Simulation summary

Task: estimate the r²SCAN+U result for perovskite CrMn₂SbO₆.
Answer: computed band gap 2.41 eV

Task: estimate the r²SCAN+U result for TcNiO₃ (P-31c).
Answer: ΔEf -1.48 eV/atom